Calculated properties

| formula | symmetry | system | method | remark | result |
|---|---|---|---|---|---|
| Co1 Si2 | Fm3̄m | isolated 1.84 nm thick (111) slab, 18-atomic-layer slab, Si-terminated on both sides, unrelaxed spacing of 0.77 Å to the subsurface Co layer, ordered F adlayer (8.2 atoms/nm²) on the top surface, T = 300 K, transport along [101̄], projected onto atomic spheres | r2SCAN meta-GGA | partly reconstructed from the ideal cut | fraction of the ballistic conductance carried by layer 12 from the top (Si) 1.8 %; fraction of the ballistic conductance carried by layer 13 from the top (Si) 2.0 %; fraction of the ballistic conductance carried by layer 14 from the top (Co) 14.5 %; fraction of the ballistic conductance carried by layer 15 from the top (Si) 1.9 %; fraction of the ballistic conductance carried by layer 16 from the top (Si) 2.4 %; fraction of the ballistic conductance carried by layer 17 from the top (Co) 18.0 % |
| Co on Ni(111) in pseudomorphic registry | - | - | r²SCAN+rVV10 | this method missed its lab check on wetting | monolayer binding energy per adatom, relative to atoms in vacuum, for the first ML (> 0 if bound) 4.79 eV; energy change per atom on swapping the first monolayer with the substrate's outermost layer -0.17 eV |
| Cr + Tc system (two neutral atoms in free space) | - | lowest electronic state found, classical scattering, repulsive part of the potential, vs. center-of-mass energy | scalar-relativistic LDA | not checked against measurements | MTCS at 100 eV 3.46 Å²; MTCS at 300 eV 2.30 Å²; MTCS at 1000 eV 1.34 Å²; MTCS at 3000 eV 0.698 Å² |
| Ga1 In1 O4 Zn1 | P2/m | N substitutional on O (N_O), ordered cations, at the O site with nearest neighbours 2 Ga + 2 Zn (d_avg = 1.99 Å), spin moment 2 μB in the +3 charge state and 1 μB in the +2 charge state | r2SCAN meta-GGA | one charge is never the lowest (negative U); the spin is unsure; such values missed their lab check | effective phonon energy ħΩ in charge state +3, along the +3/+2 configuration coordinate 20 meV; E_rel (q = +2, from the q = +3 geometry) 1.39 eV; Huang–Rhys factor S for relaxation in charge state +2 from the geometry of charge state +3 54; effective phonon energy ħΩ in charge state +2, along the +3/+2 configuration coordinate 22 meV |
| gaseous COBr | - | name: bromooxocarbon | binary-encounter-Bethe (BEB) theory on Hartree-Fock orbitals with an ωB97M-V threshold | not checked against measurements | ionization rate constant Kiz for Maxwellian electrons at Te = 2 eV 1.3e-16 m³/s; ionization rate constant Kiz for Maxwellian electrons at Te = 3 eV 1.2e-15 m³/s; ionization rate constant Kiz for Maxwellian electrons at Te = 5 eV 8.2e-15 m³/s; ionization rate constant Kiz for Maxwellian electrons at Te = 10 eV 4.4e-14 m³/s |
| zinc-blende GaSb | F4̄3m | Sn substitutional on Ga (Sn_Ga), q = +1, defect density 1×10²⁰ cm⁻³, RTA at 300 K, without phonon-carrier scattering | HSE06 (partly with r²SCAN force constants) + T-matrix and Boltzmann transport | the same calculation in r2SCAN missed its lab check on dopants that give free carriers; the defect's scattering is probably a little low | upper cutoff frequency for 50% of the cumulative phonon thermal conductivity 1.1 THz; phonon mean-free-path threshold below which 50% of heat conduction occurs 640 nm |
| F_i in an Ru(0001)/a-HfO₂/Ru(0001) stack | - | in the electrode, 2.7 Å from interface 1, 10.5×10¹³ cm⁻² | LAK | one site in one model | Bader charge of the F atom -0.76 e |
| monoclinic HfO2 | P21/c | Sc on Hf's site next to interstitial H, net spin 1 μB at charge -1 and 0 μB at charge -2 | DD-r²SCAN | one charge is never the lowest (negative U); the pair isn't bound at some charges; such values missed their lab check | E_rel (q = -1, from the q = -2 geometry) 1.81 eV; E_rel (q = -2, from the q = -1 geometry) 3.39 eV |